DFT results

| Compound | Case | Theory | Remark | min E_seg vs. substitutional solute in bulk IrAl (E_seg < 0: segregation favored) [eV] |
|---|---|---|---|---|
| substitutional Ni on the Al site at the Σ3 (111)[1-10] symmetric tilt grain boundary of CsCl-type IrAl | 1 solute atom per 0.62 nm² | RPBE | not checked against measurements; the solute relaxes over 1 Å off that site | 0.45 |